Computed values

Within HSE06, tetragonal Mn₂Co₄ZnIn (P4/mmm, tetragonal) (remark: doubtful: it includes the strain energy of another functional's geometry) is found to have a formation energy referenced to the Fm3̄m phases of MnCo₂Zn and MnCo₂In of 7.387 meV/atom.
Within PBEsol, cubic Mn₄Co₈Zn₃In (Pm3̄m, cubic) is found to have a formation energy referenced to the Fm3̄m phases of MnCo₂Zn and MnCo₂In of 12.56 meV/atom, a Hill-averaged shear modulus GH of 78.99 GPa, a Hill-averaged Young's modulus of 209.8 GPa, a highest Gamma-point phonon wavenumber of the calculated cell of 304.7 cm-1 and a Poisson's ratio νH in the Hill approximation of 0.328.